* amorphous oxide with a metal composition of In:Ga:Zn = 5:1:3, Zn atom (bonded to 5 O at 2.03 to 2.12 Å), defect-free, quenched sample 5: LAK on r2SCAN geometries (remark: such values missed their lab check; a learned potential made the glass) ⁶⁷Zn quadrupolar coupling constant C_Q 16.7 MHz
* chlorinated monoclinic HfO2(-111), with 2.3 terminal Cl and 6.9 bridging Cl per nm², one impact of a neutral 15 eV Ar atom, incident along the normal, aimed at a point 0.1 Å from the highest atom, which is Cl, on a line that passes 0.07 Å from Cl 2.1 Å above the top and 0.70 Å from Hf 0.2 Å below the top, slab at 0 K, depths below the host's highest atom, negative above it: r2SCAN molecular dynamics (remark: one trajectory, not a mean) distance from the impinging particle to its closest neighbor after 98.8 fs of simulation time 3.70 angstrom, distance from the impinging particle to its closest neighbor after 133.9 fs of simulation time 3.78 angstrom, distance from the impinging particle to its closest neighbor after 166.9 fs of simulation time 4.06 angstrom
* amorphous Ga-Zn oxide (Ga:Zn = 1:5), O atom (bonded to 2 Ga and 1 Zn; 3.68 Å from the defect) at an O vacancy (charge +2; the missing O was bonded to 1 Ga and 3 Zn; nearest metals Zn at 2.2 Å, Zn at 2.4 Å, Zn at 2.8 Å, Ga at 2.9 Å and Ga at 3.1 Å): r2SCAN (remark: not checked against measurements; a learned potential made the glass; includes a lasting rearrangement of the glass; without the cell's charged background, about 0.2 eV higher per unit of positive charge; with the core hole its sign may differ) initial-state O 1s core-level binding energy shift relative to the O average in the defect-free film 0.16 eV, initial-state ΔBE(O 1s) vs. the same atom without the defect 0.15 eV
* Nb2O5 in the amorphous state, reaction Nb-O + CH3OH → Nb-OCH3 + H-O of one molecule with one Nb-O bond, at one 1.8 Å bond picked for a low product, with the attacked Nb bonded to 5 O, and the leaving O to 2 Nb at an angle of 142° to the bond: PBE0-D3(BJ) on r2SCAN+rVV10 geometries (remark: a learned potential made the glass) theoretical Γ-point band gap of the cell before the molecule is introduced 5.09 eV, theoretical supercell band gap at Γ with the unreacted molecule nearby 4.90 eV
* encounter complex for gas-phase conversion of VCl4 and AlH(CH3)2 into VHCl3 and Al(CH3)2Cl by ligand exchange, doublet: ωB97X-D3(BJ) r_V–Cl (bond cleaved in the reaction) 2.16 angstrom, V–Cl Mayer BO (bond cleaved in the reaction) 1.02, r_Al–H (bond cleaved in the reaction) 1.60 angstrom, Al–H Mayer BO (bond cleaved in the reaction) 0.94, V–H distance (bond formed in the reaction) 3.94 angstrom, MBO(V–H) for the bond formed during the reaction 0.00
* diamond cubic Si (space group Fd-3m), Te on Si's site next to Te on Si's site, in its lowest form at each charge: HSE06 ΔE^f (q = +1, EF = Ev, hydrostatic, ΔV/V0 = -1.5%) 224 meV, ΔE^f (q = +1, EF = Ev, hydrostatic, ΔV/V0 = +1.5%) -221 meV, formation energy relative to the unstrained crystal at -2% biaxial strain in the (001) plane, most stable orientation, defect charge +1, Fermi energy at the valence band edge 402 meV, formation energy relative to the unstrained crystal at +2% biaxial strain in the (001) plane, most stable orientation, defect charge +1, Fermi energy at the valence band edge -282 meV, E_form(ε = -1%) − E_form(ε = 0), uniaxial σ ∥ [110], q = +1, EF = EV, lowest-energy orientation 135 meV, E_form(ε = +1%) − E_form(ε = 0), uniaxial σ ∥ [110], q = +1, EF = EV, lowest-energy orientation -71 meV
* interstitial hydrogen in amorphous indium silicon oxide (In:Si = 14:1), 152-atom sample no. 2: DD-PBE0 + transition-state theory with r2SCAN prefactors (remark: a learned potential made the glass; the activation energy is too high, to judge by measurements on In-Ga-Zn oxides) Arrhenius activation energy of the defect diffusivity (q = +1, 100–400 °C) 1.09 eV, log D0 (base 10, D0 in cm²/s) from the Arrhenius relation D = D0 exp(-Ea/kT), q = +1, 100 to 400 °C -2.0
* the reaction cyclo[CH2CH2CH2CH2CHCH]* → cyclo[CH2CH2CH2CHCHCH]* + H* on Al/Ru-terminated RuAl(110): rev-vdW-DF2 transition-state C–H bond length for the bond being broken 1.43 angstrom, magnitude of the imaginary frequency at the transition state in the rigid-slab approximation 609 cm^-1, net adsorbate charge at the transition state from Bader analysis -0.33 e, zero-point energy correction to the forward activation energy -0.14 eV
* beta-silicon nitride, defect pair of a magnesium atom occupying a silicon lattice site and a titanium atom occupying a silicon lattice site, charge -2, atom: Ti with 4 N at 1.77 to 1.92 Å, part of the defect: PBEsol ΔSCF on r2SCAN geometries (remark: such values missed their lab check, which had only other elements) Ti 2p core-level binding energy shift relative to substitutional Ti on the Si site in charge state 0 -1.35 eV
* reaction Ti(CH3CH(CH3)O)4* → Ti(CH3CH(CH3)O)3(CH3C(CH3)O)* + H* on Si-terminated C54-TiSi2(111) precovered with 13.2 H per nm², 1.82 nm² cell: harmonic transition-state theory on rev-vdW-DF2 (remark: this method missed its lab check on clean surfaces' barriers; the layer has a lower arrangement that the search missed; the surface itself rearranges; the layer rearranges into a higher form than its reference, and a lower one may exist; the search may have missed a lower arrangement of the layer; may include a further rebuilding of the surface; may be too fast, as any rise to the separated fragments isn't counted) log₁₀ of the reaction probability per gas-surface collision at 300 °C, without blocking by the layer -5.2
* amorphous Ga-Zn-O with Ga:Zn = 1:1, Zn atom (bonded to 4 O; 3.43 Å from the defect) at interstitial H (charge -1; as H on metal; nearest metals Ga at 1.6 Å, Ga at 2.5 Å, Zn at 2.7 Å, Ga at 2.8 Å and Zn at 3.0 Å): r2SCAN (remark: such values missed their lab check; a learned potential made the glass; usually not the lowest form at this charge; includes a lasting rearrangement of the glass) ⁶⁷Zn quadrupolar coupling constant C_Q 22.2 MHz, electric-field-gradient (EFG) asymmetry η 0.65
* sodium interstitial in amorphous Ru80P20, relaxed from the largest voids, mean over sites: RPBE on r2SCAN geometries (remark: not checked against measurements; a learned potential made the glass; other atoms move most in some hops) saddle-point energy of the lowest-barrier hop relative to bulk Na 3.92 eV
* monoclinic zirconia (space group P2_1/c), chromium atom occupying a zirconium lattice site, charge +1, spin 1/2, about C1 symmetry, nucleus: Zr with 7 O at 2.06 to 2.31 Å, 3.33 Å from the atom with the most spin: r2SCAN on HSE06 geometries Voronoi spin population of the atom 0.004 electrons
* P at the coincidence interface of Rh(111) with TiN(001), one solute atom per 1.00 nm², matched at 16:11 surface cells, rotated by 4.3°, TiN strained by 2.4% and -0.8%: r2SCAN (remark: not checked against measurements; an idealized interface, with no sites tried inside the TiN) impurity segregation energy from substitutional solution in bulk rhodium, energetically most favourable site (negative if bound) -0.99 eV
* 4H-SiC(11-20), clean before adsorbing 18.6 F nm⁻², reaction 1/2 F2(g) → F(surface), 1.07 nm² cell: r2SCAN+rVV10 (remark: this method missed its lab check on metals; a rebuilt layer, which a real surface needn't reach) integral reaction energy at this coverage, averaged from zero coverage -4.25 eV, interval-averaged reaction energy (coverage from 14.9/nm² to the current coverage) -3.38 eV
* cubic Y2O3 (space group Ia-3), Cu on Y's site, charge -1, spin 1/2, on the Y site with 6 O at a mean 2.28 Å, about C1 symmetry, nucleus: Y with 6 O at 2.24 to 2.37 Å, 3.33 Å from the atom with the most spin: HSE06 (remark: hardly checked against measurements for such a metal; the isotropic part lacks core polarization) ⁸⁹Y isotropic hyperfine coupling constant 1.08 MHz, A_dip(⁸⁹Y) (A∥ = A_iso + 2A_dip) -0.17 MHz
* Mo(110) with a (2×1) half-layer of O in threefold hollows, band of the antisymmetric Mo-O stretch of O bonded to three Mo and Si (the lower in wavenumber of 2 such; one mode per cell) at the reacting site after the step SiMe3(NMe2) → SiMe3* + NMe2*, 1.1 nm² cell: r2SCAN+rVV10 (remark: the product may have lower forms) mean length of the bonds involved in the stretch 2.244 angstrom, Cartesian force constant of the bonded pair projected onto the bond axis 3.3 eV/Å², contribution of the assigned motion to the band 67 %
* SiI on Si-terminated TaSi2(10-12) with 15.7 preadsorbed Si atoms per nm², 1.53 nm² cell: rev-vdW-DF2 (remark: the surface itself rearranges; the layer rearranges into a lower form than its reference; the layer is metastable) Bader charge on the adsorbate (net) -0.07 e, adsorption-induced work function change 0.07 eV, highest unscaled harmonic adsorbate frequency ω_max 387 cm^-1
* aqueous conversion of [Ti(C4H3O5)(OH)3]²⁻ (distorted octahedral, singlet, ligand bound by 1 alcohol O and 2 carboxyl O) to [Ti(C4H3O5)(OH)3(H2O)]²⁻ (octahedral, singlet, ligand bound by 1 alcohol O and 1 carboxyl O), balanced by liquid water; ligand, in any protonation state: L-malate: r2SCAN-D4/SMD//B3LYP-D4 with no outer waters (remark: not checked against measurements) standard Gibbs energy change at 25 °C 14.0 kJ mol⁻¹
* reaction CoH(PF3)4(g) + 4 SiH3Cl(g) → CoSi2(cr) + 4 PF3(g) + 2 SiCl2(g) + 13/2 H2(g): optB88-vdW//rev-vdW-DF2 (remark: this method missed its lab check, putting depositions too far uphill) ΔEel for the reaction 3.21 eV, reaction free energy ΔG(T = 200 °C, pi = 1 bar for each gas) -2.13 eV, reaction free energy ΔG(T = 300 °C, pi = 1 bar for each gas) -3.12 eV, reaction free energy ΔG(T = 400 °C, pi = 1 bar for each gas) -4.11 eV
* amorphous In2O3, O atom (neighbours In at 2.08 Å (which has 5 O), In at 2.16 Å (5 O), In at 2.23 Å (5 O), In at 2.24 Å (4 O); 2.61 Å from the defect) at an O vacancy (charge 0; the missing O was bonded to 4 In; nearest metals In at 1.7 Å, In at 2.0 Å, In at 2.3 Å, In at 2.7 Å and In at 3.4 Å): LAK ΔSCF on r2SCAN geometries (remark: not checked against measurements; a learned potential made the glass) oxygen 1s core-level binding energy minus its mean value in the film without defects 0.53 eV
* substrate-free cubic CeO2 film (Fm-3m fluorite phase, (111) orientation, 5 cation layers), with 2 × (O added as a peroxide) on each face per 51 Å² cell: r2SCAN+rVV10 (remark: not checked against measurements; the k-mesh can miss a band edge) IP (average of both sides) 6.83 eV, Eea averaged over the two sides 5.32 eV, theoretical VBM–CBM gap (counting any surface states) 1.5 eV
* α-cristobalite SiO2(101) with 4.9 single silanols per nm², band of the O-H stretch of weakly hydrogen-bonded OH2 bonded to Y (one mode per cell) at the reacting site after the step Y-O-H* + HfCl4 → Y-O-HfCl3* + HCl (earlier: YCp3 binds at O-H and loses Cp as CpH, then H2O replaces the grafted group's Cp with OH, releasing CpH (twice)), 1.6 nm² cell: r2SCAN+rVV10 (remark: not checked against measurements; one OH had gained or lost an atom beforehand, which the equation doesn't show; the product may have lower forms) IR intensity per cell with the field normal to the surface 30 km/mol
* gas-phase reaction WOF4 + CH3SH → WO(CH3S)F3 + HF: r2SCAN-D4//ωB97X-D3(BJ) (remark: the same calculation in ωB97M-V missed its lab check on activation energies; the saddle lies below the separated products) enthalpy of activation at 298 K (singlet pathway, from separated reactants) 27.0 kJ mol⁻¹